compound, symmetry, system, theory, result, experiment
Ba2AlNbO6, P4/mmm, -, MACE-MPA-0 (machine-learned potential), lowest zone-center optical phonon frequency (negative if imaginary) 61.00 1/cm, -
ordered W₀.₅Mo₀.₅N, "P3m1, trigonal", -, PBE, electronic DOS in a window of about ±0.2 eV centered on the Fermi energy 0.336 states/eV per atom, -
Hg6 S5 Se1, "P4̄m2, tetragonal", -, PBEsol, compression modulus 59 GPa, -
copper(II) sulphide, "P4₂/mmc, tetragonal", uniaxial strain ε = -1.6% along [100], MACE-MPA-0 (machine-learned potential), E_strained − E_unstrained 0.966 meV per atom; uniaxial tensile stress (negative in compression) -1.064 GPa, -
Al1 Sb2 Sc1, "R3m, rhombohedral", -, PBE, a 4.457 Å; lattice constant c 22.98 Å; ρ 3.975 g/cm³; average distance from each atom to its closest neighbor 2.735 Å, -
ordered Ge₀.₂₅Si₀.₇₅O₂, "C2/m, monoclinic", -, PBE+D3, calculated energy gap 3.92 eV, -
ordered Cd₀.₅Zn₀.₅Se, "P3m1, trigonal", uniaxial strain ε = -2% along [11̄00], PET-OMat-S (machine-learned potential), volume 26.5 Å³/atom, -
O2 S1 Zn3, "Imm2, orthorhombic", pressurized to 12 GPa, mBJ, calculated energy gap 2.53 eV, -
zinc-blende CdTe, F-43m, -, PBEsol, Poisson's ratio from the Hill-averaged bulk and shear moduli 0.348; longitudinal sound velocity vl (polycrystalline) 3.231 km s⁻¹; aggregate shear-wave velocity VS 1.558 km s⁻¹; Debye temperature ΘD from the average sound velocity 160.4 K, "Poisson's ratio = 0.4, longitudinal speed of sound = 3.4 km/s (zincblende, 300 K), transverse speed of sound = 1.7 km/s (zincblende, 300 K), Debye temperature = 160 K (calorimetric, limit T to 0 K)"
Co1 Ni3 Si4 Ti4, "Pm, monoclinic", -, r2SCAN, ρ 5.774 g/cm³; average distance from each atom to its closest neighbor 2.378 Å; a 6.126 Å; cell length b 3.640 Å; lattice constant c 6.948 Å; interaxial angle β in the conventional cell 90.29 degrees, -
Pb2ZrTiO6, P4/mmm, started as Cmmm, r2SCAN, ρ 8.109 g/cm³; average distance from each atom to its closest neighbor 2.159 Å; a 5.710 Å; lattice constant c 4.079 Å; shortest interatomic distance involving Pb 2.855 Å, -
Mg1 O3 Zn2, "Cmc2₁, orthorhombic", sheared by +3% between the [010] and [100] axes, RPBE, orientationally averaged effective hole mass (harmonic average) 0.851 m₀; E_strained − E_unstrained 1.504 meV per atom; shear stress component 1.218 GPa, -